Compound	Symmetry	System	Theory	Remark	Result
L12 MnZn3	Pm-3m	-	PBE	not the ground state	net moment 0.6 μB/atom
Ge2As2STe4	Cm	at the lattice parameters of Ge2Sb2STe4	PBE	doubtful: the gap is so narrow that the bands may be crossed or inverted	calculated smallest direct gap 0.162 eV